DFT results

Within r2SCAN, orthorhombic SnSr2Ge (space group Amm2, #38) (remark: metallic, and in good metals electrons carry most of the heat) is found to have a bulk over shear modulus of 1.45, a longitudinal sound speed of 3.96 km/s, a transverse sound speed of 2.38 km/s, a mean sound speed of 2.63 km/s, a Debye temperature of 247 K and a minimum lattice thermal conductivity of 0.48 W/(m K).
Hf2NiZn3 (space group Pmm2) was studied in r2SCAN (remark: metallic, and in good metals electrons carry most of the heat), where its bulk over shear modulus equals 2.05, its longitudinal sound speed equals 4.44 km/s, its transverse sound speed equals 2.41 km/s, its mean sound speed equals 2.69 km/s, its Debye temperature equals 319 K and its minimum lattice thermal conductivity equals 0.81 W/(m K).
monoclinic ScY4S7 (space group Cm, #8) was studied in r2SCAN (remark: metallic, and in good metals electrons carry most of the heat), where its bulk over shear modulus equals 1.96, its longitudinal sound speed equals 5.99 km/s, its transverse sound speed equals 3.30 km/s, its mean sound speed equals 3.68 km/s, its Debye temperature equals 390 K and its minimum lattice thermal conductivity equals 0.89 W/(m K).
rhombohedral RhZnF6 (space group R-3, #148) was studied in r2SCAN, where its bulk over shear modulus equals 1.49, its longitudinal sound speed equals 3.91 km/s, its transverse sound speed equals 2.32 km/s, its mean sound speed equals 2.57 km/s, its Debye temperature equals 333 K and its minimum lattice thermal conductivity equals 0.90 W/(m K).